Calculated properties

| Compound | Symmetry | Functional | DOS near EF (about ±0.4 eV) [states/eV per atom] |
|---|---|---|---|
| Ti4PtRh2 | R-3m, #166 | LDA (VWN) | 1.191 |